Calculated properties

compound  symmetry  system  method  remark  (0/−1) defect level above the top of the valence band [eV]  (0/−1) defect level below the bottom of the conduction band [eV]
ordered Mg0.8Zn0.2Se  R3m  substitutional Li on the Zn site  DD-RSH-CAM  further charges may be stable  1.03  2.98